Task: estimate the DFT (r2SCAN) result for TaNbRu4Cu2 [I4/mmm].
Answer: mean density of states in a window of roughly ±0.2 eV centred on E_F 0.921 states/eV per atom

Task: estimate the r²SCAN+rVV10+SOC result for Nb2Pd [P4/nmm] (at 2 GPa).
Answer: mean density of states in a window of roughly ±0.2 eV centred on E_F 0.766 states/eV per atom

Task: estimate the rSCAN result for PdNi3Ge2 [P4mm].
Answer: mean density of states in a window of roughly ±0.2 eV centred on E_F 0.192 states/eV per atom

Task: estimate the DFT (PBEsol) result for Hf1 Mn1 Ni1 Ti1 [P4mm, No. 99] (fixed HfTiMnRh cell).
Answer: mean density of states in a window of roughly ±0.2 eV centred on E_F 0.770 states/eV per atom and mean carrier speed at the Fermi energy 3.235 10⁵ m/s

Task: estimate the DFT (PBEsol) result for Pt3Al [P-6m2].
Answer: mean density of states in a window of roughly ±0.2 eV centred on E_F 0.484 states/eV per atom, direction-averaged Drude plasma frequency 6.394 eV, in-plane Drude plasma frequency 7.006 eV, c-axis Drude plasma frequency 4.951 eV, product of resistivity and electron mean free path, averaged over directions 8.808 10⁻¹⁶ Ω m² and basal-plane ρλ 7.071 10⁻¹⁶ Ω m²

Task: estimate the BEEF-vdW result for Heusler HfPd2Sn [Fm-3m, No. 225] (biaxial ε_∥ = +0.8%, (001) plane).
Answer: mean density of states in a window of roughly ±0.2 eV centred on E_F 0.409 states/eV per atom, mean carrier speed at the Fermi energy 5.132 10⁵ m/s, strain-induced change in total energy -0.343 meV per atom and mean in-plane stress (negative in compression) -0.219 GPa

Q: What does DFT (PBEsol) give for Ag1 Au4 In1 [C2/m, No. 12] (uniaxial strain ∥ [001]: +1.6%)?
A: The mean density of states in a window of roughly ±0.2 eV centred on E_F is 0.324 states/eV per atom, the strain-induced change in total energy is 0.159 meV per atom and the σ (uniaxial, tension positive) is 0.093 GPa.

Q: What does hybrid DFT (HSE06) give for In3 La1 Pt1 [I4mm, No. 107] (biaxial ε_∥ = +2%, (001) plane)?
A: The mean density of states in a window of roughly ±0.2 eV centred on E_F is 0.379 states/eV per atom, the strain-induced change in total energy is 4.110 meV per atom and the mean in-plane stress (negative in compression) is 1.255 GPa.